monoclinic (P21/c) Hf0.5Zr0.5O2, clamped to the polar phase's (011) plane at -2% biaxial strain, in its own lowest orientation, one quasi-random Hf16Zr16O64 cell / r²SCAN+rVV10 / effective coordination number of Hf 6.5 / mean bond length of Hf 2.128 Å / effective coordination number of Zr 6.5 / mean bond length of Zr 2.141 Å / effective coordination number of O 3.3 / mean bond length of O 2.137 Å
polar Pca2₁ orthorhombic HfO2, (101) film, equibiaxial strain -1% (tensile positive) / r²SCAN+rVV10 / effective coordination number of Hf 6.8 / mean bond length of Hf 2.125 Å / effective coordination number of O 3.4 / mean bond length of O 2.123 Å
tetragonal (P42/nmc) HfO2 with N on 6.25% of the anion sites and compensating vacancies on 3.12% of the O sites, stress-free, Hf32O58N4 cell / r²SCAN+rVV10 (remark: the tetragonal cell is distorted, and is tetragonal only on average) / effective coordination number of Hf 6.7 / mean bond length of Hf 2.142 Å / effective coordination number of O 3.5 / mean bond length of O 2.142 Å / effective coordination number of N 3.9 / mean bond length of N 2.166 Å
monoclinic (P21/c) Hf0.75Zr0.25O2, stress-free, one quasi-random Hf24Zr8O64 cell / r²SCAN+rVV10 / effective coordination number of Hf 6.7 / mean bond length of Hf 2.127 Å / effective coordination number of Zr 6.7 / mean bond length of Zr 2.139 Å / effective coordination number of O 3.4 / mean bond length of O 2.131 Å
baddeleyite-type (P21/c) HfO2 with 6.25% of O sites left empty and no charge compensation of the vacancies, relaxed lattice, Hf32O60 simulation cell / r²SCAN+rVV10 / effective coordination number of Hf 6.3 / mean bond length of Hf 2.120 Å / effective coordination number of O 3.4 / mean bond length of O 2.122 Å
t-Hf0.5Zr0.5O2 (space group P42/nmc) with uncompensated vacancies on 1.56% of the O sublattice, on a (001) polar-phase template at 0% epitaxial strain, in its own energetically favored orientation, one Hf16Zr16O63 quasirandom configuration / r²SCAN+rVV10 / effective coordination number of Hf 6.4 / mean bond length of Hf 2.133 Å / effective coordination number of Zr 6.3 / mean bond length of Zr 2.148 Å / effective coordination number of O 3.2 / mean bond length of O 2.140 Å